DFT results

HSE06 ΔSCF on r2SCAN+rVV10 geometries gives a C atom (in C12H14Hf; bonded to 3 C and Hf; one of 2 alike) of the adsorbed product of the step O-Hf(MeCp)2(OMe)* + H → O-Hf(MeCp)2* + MeOH (earlier: Hf(MeCp)2Me(OMe) binds at O-H and loses Me as CH4) on (101) surface of α-cristobalite SiO₂ with a single-silanol density of 4.9 nm⁻² (areal coverage of 0.61 per square nanometer) (remark: not checked against measurements; the product may have lower forms) a core-level C 1s binding-energy shift (relative to C bonded to 3 C and Hf in gaseous Hf(MeCp)2Me(OMe)) of 0.01 eV.